Computed values

At the r²SCAN with HSE06 band edges level, the Ni_i defect in monoclinic O2Zr [P2_1/c, monoclinic] (atoms exchanged with reservoirs of the pure elements) (remark: a lower state may be missing; not checked against measurements) shows a formation energy (EF = Eg/2) of 1.37 eV and a ground-state defect charge for EF − EV = Eg/2 of 2 e.
According to r²SCAN with HSE06 band edges, the Ba_C defect in 3C-CSi (atoms exchanged with reservoirs of the pure elements) (remark: not converged with the cell's size; not checked against measurements) has a formation energy (EF = Eg/2) of 10.83 eV and a ground-state defect charge for EF − EV = Eg/2 of 2 e.